Simulation summary

With MACE-MPA-0 (machine-learned potential), we obtain for Mg2ZrSiO6 (R3) a lowest optical phonon at the zone centre (negative if imaginary) of 193.4 cm⁻¹.